DFT results

Q: What does r²SCAN with spin–orbit coupling give for Sr3As2 (space group Pnma) (remark: The undoped crystal's own electrons and holes change the coefficient by 10 μV/K or more up to 10¹⁸ per cm³ at 900 K, and the second set's often at heavier doping and lower temperature too. Those values hang on the gap, and on giving electrons and holes the same relaxation time. r2SCAN usually makes a gap too narrow. HSE06 gives these bands a gap of 1.38 eV)?
A: The intrinsic Seebeck coefficient at 600 K is -369 μV K⁻¹ and the intrinsic Seebeck coefficient at 900 K is -214 μV K⁻¹.